Computed values

Within r2SCAN, a (100) film of BaCuSF (about 8 Å thick, with H for the outermost F) is found to have an IP of 3.61 eV.